Simulation summary

At the mBEEF level, MnNiSe3 (R-3) (remark: not the ground state; doubtful: it includes the strain energy of another functional's geometry) shows an energy of mixing from Ni2Se3 and Mn2Se3 in the R-3 structure of 43.53 meV/atom.